Computed values

[GGA-PBEsol] Ba2Ca2Cd2AsPBi2 (space group Cm, monoclinic): formation energy referenced to the Cmc21 phases of BaCaCdAsBi and BaCaCdPBi = 0.684 meV per atom